| compound | symmetry | system | functional | remark | result |
|---|---|---|---|---|---|
| Os2Al3 | No. 139 | suspended (110)-oriented film, 0.22 nm in thickness,, 1 monolayer | PBEsol on rescaled r2SCAN geometries | - | largest local magnetic moment on any atom 0.90 μ_B; minimum local magnetic moment (negative if antiparallel to the largest) 0.00 μ_B; sum of local magnetic moments per 5-atom cell 1.80 μ_B |
| PtAl2 | No. 225 | suspended (110)-oriented film, 0.83 nm in thickness,, at 300 K, for charge transport in the [001] direction in a slab of 4 atomic planes | PBEsol + non-self-consistent spin-orbit coupling on rescaled r2SCAN geometries | not checked against measurements | ballistic Landauer conductance per width 6.32 G₀/nm; conductance per unit cross-section in the ballistic limit 0.588 ×10¹⁵ S/m²; ballistic conductance per unit area normalised by its bulk value 0.676; σ/σ_bulk in the constant relaxation time approximation with τ = τ_bulk 0.402 |
| reaction SiH3CH3* → CH3* + SiH3* on Si-terminated tetragonal MoSi2(112) precovered with 5.6 I per nm² | - | 1.24 nm² surface supercell | RPBE//rev-vdW-DF2 | the barrier may be far too high, as the path may not begin at the reactant's lowest pose; the surface itself rearranges; the layer rearranges into a higher form than its reference, and a lower one may exist; the search may have missed a lower arrangement of the layer | energy of the activated complex relative to the reactant in the gas phase 3.47 eV |
| free-standing GeO2 in the rutile structure (P42/mnm, (110) slab, thickness = 4 cation layers) | - | 2×1 slab, +1 O (as peroxide) per surface per 36 Å² cell | LDA on r2SCAN+rVV10 geometries | not checked against measurements | surface formation energy (mean of both faces, relative to the crystal and free O2 at 0 K) 1.64 J/m^2; excess energy over bulk rutile (space group P42/mnm) and isolated O2 at 0 K 459.4 meV per cation; reaction energy per O added to the bare film as a peroxide from O2 (negative if favourable) 0.823 eV; unsigned vacuum potential jump ΔV_vac between opposite faces 0.00 eV |